| compound | symmetry | system | method | lattice parameter along the a axis [Å] | unit-cell edge length c [Å] | mass density [g cm⁻³] | average nearest-neighbor distance ⟨d_NN⟩ [Å] | shortest Ni–X distance (X in the first shell) [Å] | longest Ni–neighbour distance in the first coordination sphere [Å] |
|---|---|---|---|---|---|---|---|---|---|
| NbNiS₄ | P6̄m2 | +2.4% (0001) biaxial strain | PBE+D3(BJ) | 3.449 | 10.71 | 4.210 | 2.345 | 2.263 | 2.263 |